A surface Hf atom (bonded to 7 O; 1.2 Å below the adsorbate-free surface's top heavy atom) beside reacted F2 (split into 2 × F (on Hf)) on clean m-HfO<sub>2</sub>(001) (coverage 0.95 per nm²) was studied in HSE06 ΔSCF on r²SCAN+rVV10 geometries (remark: its lab check passed, but had no case like this; the surface is metastable, as it has a lower form; its calibration, in a metal, may not carry over; other products may be lower; less sure for a transition metal in a compound), where its BE(Hf 4f7/2) relative to E<sub>vac</sub> of the surface prior to adsorption (single-line experimental calibration) equals 21.98 eV.